r2SCAN predicts that Al on Ir's site in amorphous Ir45Ta55 (mean over sites) (remark: not checked against measurements; a learned potential made the glass; only 2 sites gave a value; sites were chosen for an easy hop of the host's atom) has an impurity–vacancy binding energy with a neighboring V_Ir (positive values mean attraction) of -0.28 eV and a migration energy for exchange with a neighbouring Ir vacancy of 0.98 eV.